DFT results

According to r2SCAN on HSE06 geometries, N on O's site next to interstitial H in HfO2 (Pca21) (charge -1, spin 1/2, on the O site with 3 Hf at a mean 2.10 Å, about C1 symmetry, nucleus: O with 3 Hf at 2.02 to 2.18 Å, 3.59 Å from the atom with the most spin) (remark: this charge is never the stable one; the electron may be partly the host's own; in a test radical the isotropic part was over 25% off the all-electron value) has an isotropic ¹⁷O hyperfine coupling a of -25.5 MHz and an axial ¹⁷O hyperfine coupling b (A∥ = a + 2b) of -4.72 MHz.
At the rev-vdW-DF2 level, N2H4* → 2 NH2* over iridium(111) bearing 1.9 (EtCp) per nm² (A = 1.61 nm²) (remark: not checked against measurements) shows a reaction energy (each species adsorbed separately) of -0.97 eV.
At the r2SCAN on HSE06 geometries level, substitutional Zn on the Ga site adjacent to substitutional Sc on the Ga site (Zn(Ga)–Sc(Ga)) in GaN (gallium nitride) (charge 0, spin 1/2, about Cs symmetry, nucleus: Zn with 4 N at 1.97 to 2.22 Å, part of the defect, 2.22 Å from the atom with the most spin) shows a quadrupole coupling eQVzz/h of ⁶⁷Zn of 41.2 MHz and a net spin on the atom (in its Voronoi cell) of 0.036 electrons.
At the r²SCAN level, substitutional Cd on the Mg site (Cd(Mg)) in MgZn7Se8 (F-43m) (chemically ordered alloy) shows a distance from the Cd atom to its nearest neighbour, Se (charge 0) of 2.63 Å and a displacement of the Cd atom from the lattice site (charge 0) of 0.02 Å.
At the B3LYP-D4/C-PCM level, the first intermediate on the reaction profile for Ge-O bond breaking in water with HF as the etchant (GeO2 represented by the Ge(OH)3-OGe(OH)3 cluster) (2 further explicit waters, etchant at 1 mol/L, associative path; at this point: adduct) shows a Ge-O distance (bond to the leaving group) of 1.862 Å, a Ge-F distance (new bond) of 1.884 Å and an angle between the new bond and the bond to the leaving group of 179 degrees.
At the r²SCAN level, an O atom (bonded to 4 In; 3.60 Å from the defect) at an O vacancy (charge 0; the missing O was bonded to 3 In; nearest metals In at 1.5 Å, In at 1.9 Å, In at 2.7 Å, In at 2.8 Å and Zn at 2.9 Å) in a-In-Zn-O (cation ratio In:Zn = 5:1) (remark: not checked against measurements; a learned potential made the glass; with the core hole its sign may differ) shows an initial-state O 1s binding-energy shift (relative to its element's mean in the defect-free film) of 0.10 eV and an initial-state O 1s binding-energy shift (relative to the same atom without the defect) of -0.03 eV.
At the r2SCAN with half a core hole level, an O atom (neighbours Zn at 1.96 Å (which has 4 O), Zn at 1.97 Å (5 O), In at 2.14 Å (5 O), In at 2.15 Å (6 O)) in amorphous In-Ga-Zn-O (In:Ga:Zn = 2:1:2) (quenched sample no. 7, free of defects, convolved with a 1 eV broadening function, energies calibrated on the observed peak of ZnO) (remark: such values missed their lab check; a learned potential made the glass) shows an onset of the O K-edge absorption (where the cross-section reaches 0.25 Mb) of 531.88 eV, a centroid of the O K-edge absorption (over 528 to 548 eV) of 539.06 eV, a peak energy of the O K-edge absorption (1st of 4 peaks) of 533.1 eV, a peak energy of the O K-edge absorption (2nd of 4 peaks) of 535.8 eV, a peak energy of the O K-edge absorption (3rd of 4 peaks) of 538.2 eV and a peak energy of the O K-edge absorption (4th of 4 peaks) of 545.8 eV.
At the r²SCAN level, Mn on B's site in Al7BN8 (Cm) (an ordered alloy) shows a distance from the Mn atom to its nearest neighbour, N (charge 0) of 1.93 Å, a displacement of the Mn atom from the lattice site (charge 0) of 0.12 Å, a distance from the Mn atom to its nearest neighbour, N (charge -1) of 2.07 Å and a displacement of the Mn atom from the lattice site (charge -1) of 0.09 Å.
According to RPBE//rev-vdW-DF2, the reaction H2O2* → OOH* + H* on Rh(111) precovered with 1.9 (Cp) per nm² (1.57 nm² cell) (remark: a reactant or product has no intact minimum; further bonds break past the saddle) has an activation barrier from the adsorbed reactant of 0.61 eV.
According to GGA-PBEsol, the band of the C-C stretch of CH bonded to two C and Ru (the lower in wavenumber of 2 such; one mode per cell) at the reacting site before the step O-Ru(C5H5)* + HCOOH → O-Ru(O2CH)* + CpH (earlier: RuCp2 binds at O-H and loses Cp as CpH) on (101)-oriented alpha-cristobalite SiO2 with 4.9 Q3 Si-OH surface sites per nm² (simulation cell of 1.6 nm²) (remark: not checked against measurements) has an infrared intensity (per cell, field normal to the surface) of 7.0 km/mol.
According to r2SCAN+rVV10, the reaction Si-C + CH3OH → Si-OCH3 + H-C of one molecule with one Si-C bond in amorphous SiOCN with 11% H (modelled as Si40O40N18C10H14) (at one 1.91 Å bond picked for a low transition state, with the attacked Si bonded to 1 O and 3 C, and the leaving C to 4 Si at angles of 106°, 107° and 122° to the bond, with the molecule beside it, before it reacts) (remark: the glass is a bond-switching model) has a distance from the attacked Si to the leaving C of 1.91 Å, a distance from the attacked Si to the molecule's O of 4.30 Å, a distance from the molecule's O to the transferred H of 0.97 Å and a distance from the leaving C to the transferred H of 4.75 Å.
At the LAK ΔSCF on r2SCAN geometries level, a Zn atom (neighbours O at 1.93, 1.97 and 2.04 Å; H at 1.71 Å; nearest metal Zn at 2.93 Å; 1.71 Å from the defect) at an O vacancy holding one H (charge -1; as H on metal; the missing O was bonded to 4 Zn; nearest metals Zn at 1.8 Å, Zn at 1.9 Å, Zn at 2.1 Å, Zn at 2.1 Å and Ga at 3.5 Å) in amorphous In-Ga-Zn-O (In:Ga:Zn = 5:1:6) (remark: not checked against measurements; a learned potential made the glass; it may ionize in a larger cell; metals trap two of the electrons, and in HSE06 such forms are almost never as stable as charge +1; without the cell's charged background, about 0.2 eV higher per unit of positive charge) shows a core-level Zn 2p binding-energy shift (relative to its element's mean in the defect-free film) of 0.13 eV.
According to PBEsol on r2SCAN geometries, W-site B in amorphous W64B20N16 (site average) (remark: not checked against measurements; a learned potential made the glass; sites were chosen for an easy hop of the host's atom) has a barrier to hop into a neighbouring W vacancy of 0.78 eV.
At the PBEsol ΔSCF on HSE06 geometries level, an O atom (bonded to 3 Si at 1.77 to 1.89 Å; 2.3 Å from the defect's centre; 1.9 Å into the amorphous SiO2 from the Si0.75Ge0.25/SiO2 interface at the channel's upper face) at a Si dangling bond (backed by one Ge, one O and one Si) with added S (charge +1; at the Si0.75Ge0.25/SiO2 interface at the channel's upper face) in a stack of HfO2/SiO2 on strained Si0.75Ge0.25(001) with the in-plane lattice constant of Si (remark: atoms' shifts narrowly missed their lab check; one small model of the interface; the alloy is an ordered stand-in; the defect has rebonded away from its first site) shows a core-level O 1s binding-energy shift (relative to the same atom without the defect) of 1.47 eV, an initial-state part of the O 1s shift (relative to the same atom without the defect) of 2.33 eV and a final-state (screening) part of the O 1s shift (relative to the same atom without the defect) of -0.86 eV.
At the r2SCAN+rVV10 level, the N interstitial (N(i)) in Mg3CdTe4 (P-43m) (chemically ordered alloy) (remark: the spin is unsure; a lower state may be missing) shows a unpaired electrons (charge +1) of 2, a unpaired electrons (charge 0) of 1, a unpaired electrons (charge -1) of 0.0, a unpaired electrons (charge -3) of 0.0, a local moment on the N atom (charge +1, in its PAW sphere) of 0.56 μB and a local moment on the N atom (charge 0, in its PAW sphere) of 0.45 μB.
At the HSE level, substitutional Si on the Ga site adjacent to substitutional Fe on the Ga site (Si(Ga)–Fe(Ga)) in monoclinic gallium oxide (charge +1, spin 5/2, on the Ga site with 4 O at a mean 1.84 Å and the Ga site with 6 O at a mean 2.00 Å, about Cs symmetry, nucleus: O with 3 Ga at 1.87 to 2.09 Å and 1 Fe at 2.12 Å, 2.12 Å from the atom with the most spin, mean of 2 alike) shows an isotropic ¹⁷O hyperfine coupling a of -9.46 MHz, an axial ¹⁷O hyperfine coupling b (A∥ = a + 2b) of -2.53 MHz, a quadrupole coupling eQVzz/h of ¹⁷O of -2.54 MHz, a field-gradient asymmetry η of 0.53, a net spin on the atom (in its Voronoi cell) of 0.072 electrons and a net s spin on the atom (in its PAW sphere) of 0.006 electrons.